Computed values

## reactant-side complex (gas-phase addition, WO2Cl2 + H2O → WO(OH)2Cl2), multiplicity: singlet
ωB97M-V//ωB97X-D3(BJ) results
remark: not checked against measurements
298 K enthalpy referenced to the isolated reactants: -42.4 kJ/mol

## reactant-complex minimum on the gas-phase potential energy surface for MoOF4 + SiH3OH → MoO(OSiH3)F3 + HF, singlet; second reactant: a molecular model of a lone silanol, in its smallest model; surface modeled: silica
r²SCAN-D4//ωB97X-D3(BJ) results
remark: not checked against measurements
298 K enthalpy referenced to the isolated reactants: -61.9 kJ/mol

## gas-phase ligand-exchange intermediate (reactants NbCl5 + Al(C2H5)3, products Nb(C2H5)Cl4 + Al(C2H5)2Cl), singlet state, old and new bonds both present
r²SCAN-D4//ωB97X-D3(BJ) results
remark: not checked against measurements
298 K enthalpy referenced to the isolated reactants: -78.2 kJ/mol

## prereaction complex for the insertion AlH(CH3)2(g) + SiH2(g) → Al(SiH3)(CH3)2(g), multiplicity: singlet
ωB97M-V//ωB97X-D3(BJ) results
remark: not checked against measurements
298 K enthalpy referenced to the isolated reactants: -135.7 kJ/mol